DFT results

- GaF3(01-12) with an extra GaF3 formula unit, reaction GaI* + F* + SiI4(g) → GaI2* + SiFI3(g) at the added Ga atom (originally bonded to 6 F), 2.01 nm² cell: rev-vdW-DF2//r²SCAN+rVV10 (remark: not checked against measurements) reaction energy of the ligand's uptake -0.96 eV
- F-terminated α-Al2O3(0001) (10.2 F/nm²), reaction Al* + PEt3(g) → Al(PEt3)* at a top Al atom (originally bonded to 3 F and 3 O), in a rebuilt form of the surface, 1.37 nm² cell: RPBE//r²SCAN+rVV10 (remark: not checked against measurements; the surface has many rebuilt forms, and lower ones may exist) reaction energy of the ligand's uptake -0.92 eV
- CaF2(111) slab, reaction Ca(CO)* + CO(g) → Ca(CO)2* at a top Ca atom (originally bonded to 7 F), 1.52 nm² cell: r²SCAN+rVV10 (remark: not checked against measurements; a state may be metastable) reaction energy of the ligand's uptake 2.69 eV
- alpha-AlF3 (01-12), 6-fold coordinated site, reaction Al(NH2)2* + F* + NH3(g) → Al(NH2)3* + HF(g) at a top Al atom (originally bonded to 6 F), 1.92 nm² cell: rev-vdW-DF2//r²SCAN+rVV10 (remark: not checked against measurements) reaction energy of the ligand's uptake 0.78 eV
- surface-fluorinated monoclinic ZrO2(-111) (F coverage: 18.0 atoms/nm²), reaction Zr* + F* + NH3(g) → Zr(NH2)* + HF(g) at a top Zr atom (originally bonded to 6 F; already out on the surface, 6.4 Å from its lattice site), in a rebuilt form of the surface, 1.33 nm² cell: HSE06-D3(BJ)//r²SCAN+rVV10 (remark: not checked against measurements; includes a rearrangement of the surface; the surface has many rebuilt forms, and lower ones may exist; the surface is metastable, as it has a lower form) reaction energy of the ligand's uptake 0.92 eV
- fluorinated (110)-oriented rutile SnO2 with a surface fluorine concentration of 9.3 atoms nm⁻², reaction Sn(OCH3)2* + F* + CH3OH(g) → Sn(OCH3)3* + HF(g) at a top Sn atom (originally bonded to 5 O and 1 F), 1.29 nm² cell: RPBE//r²SCAN+rVV10 (remark: not checked against measurements; a state may be metastable; sensitive to the slab's thickness; the last uptake includes an O atom's return to its site) reaction energy of the ligand's uptake 0.25 eV
- GaN(0001) with three Cl for every four top Ga atoms, reaction Ga(OCH3)* + Cl* + CH3OH(g) → Ga(OCH3)2* + HCl(g) at a top Ga atom (originally bonded to 3 N and 2 Cl), 1.05 nm² cell: HSE06-D3(BJ)//r²SCAN+rVV10 (remark: not checked against measurements; a state may be metastable; the polar slab has an unscreened field) reaction energy of the ligand's uptake 0.35 eV
- amorphous SiO2 presenting 1.4 free OH per nm², reaction Si(HCOO)* + HCOOH(g) → Si(HCOO)2* + H* (on O) at a top Si atom (originally bonded to 4 O), 1.45 nm² cell: rev-vdW-DF2//r²SCAN+rVV10 (remark: not checked against measurements; a state may be metastable; another Si also takes a fifth neighbour, which the equation doesn't show; one patch of a glass that a learned potential made; the site is in a strained three-membered ring; the surface is metastable, as it has a lower form) reaction energy of the ligand's uptake -0.50 eV
- NiF2(110) slab, reaction NiH* + F* + SiH4(g) → NiH2* + SiH3F(g) at a top Ni atom (originally bonded to 5 F), 1.20 nm² cell: HSE06-D3(BJ)//r²SCAN+rVV10 (remark: not checked against measurements) reaction energy of the ligand's uptake 0.11 eV
- clean (010) facet of β-Ga2O3, reaction GaCl3* + TMEDA(g) → GaCl3(TMEDA)* (TMEDA = tetramethylethylenediamine) at a top Ga atom (originally bonded to 3 O), 1.37 nm² cell: rev-vdW-DF2//r²SCAN+rVV10 (remark: not checked against measurements; a state may be metastable; the surface is metastable, as it has a lower form) reaction energy of the ligand's uptake -1.34 eV